Simulation summary

[PW91] Ta2O5 in Pmm2, +1.2% biaxial strain in the (001) plane: reciprocal of the direction-averaged inverse hole effective mass = 1.852 m₀
[PET-MAD-S 1.6 (machine-learned potential)] Ag2GaAlTe4 in I-4: incompressibility = 46 GPa
[DFT-r2SCAN] KEuPd5Ag5 in Cmm2: largest local spin magnetic moment μ_spin = 6.786 Bohr magnetons
[DFT-PBE] CGe2Si5 in R3m: near-Fermi-level density of states (DOS, window half-width ≈ 0.2 eV) = 0.081 states/eV per atom
[PBE0] Hf2ZrTiO8 in P-4m2, under biaxial strain of +2.4% in the (001) plane, other dimensions fixed: calculated min. direct gap = 4.666 eV
[DFT-PBEsol] PdCo in R-3m, under biaxial strain of -1.5% in the (0001) plane (remark: not the ground state): near-Fermi-level density of states (DOS, window half-width ≈ 0.4 eV) = 1.531 states/eV per atom, largest local spin magnetic moment μ_spin = 1.812 Bohr magnetons, energy difference ΔE with respect to the unstrained lattice = 7.684 meV per atom, mean in-plane stress (negative in compression) = -6.563 GPa; vs measured: unstrained PdCo (phase not stated): ordered moment = 2 μB (for Co, neutron diffraction)
[DFT-PBEsol] Ga7N2P5 in R3m, under biaxial strain of +1% in the (0001) plane: length of lattice vector a = 3.708 Å, unit-cell parameter c = 62.66 Å, ρ = 4.479 g/cm^3, average nearest-neighbor distance = 2.193 Å, distance from gallium to the closest atom in its first coordination shell = 1.931 Å, maximum distance from Ga to its first-shell neighbors = 2.348 Å
[PET-OMAD-S (machine-learned potential)] Cs2AgSbCl6 double perovskite in Fm-3m, shear strain of +3.6% between the [110] and [001] directions: energy difference ΔE with respect to the unstrained lattice = 1.031 meV per atom, shear stress = 0.313 GPa
[DFT-PBE] Mn6IrPd in P-6m2, +0.8% uniaxial strain along [0001]: volume per atom = 11.8 Å³/atom
[DFT-r2SCAN] Au3CuSn4 in P2/m: distance from gold to the closest atom in its first coordination shell = 2.728 Å, maximum distance from Au to its first-shell neighbors = 2.971 Å
[DFT-PBE] Si2GeN4 in P21/m: reciprocal of the direction-averaged inverse hole effective mass = 1.103 m₀
[LDA (VWN)] YInGa2O6 in R3: effective mass of electrons = 0.27 m₀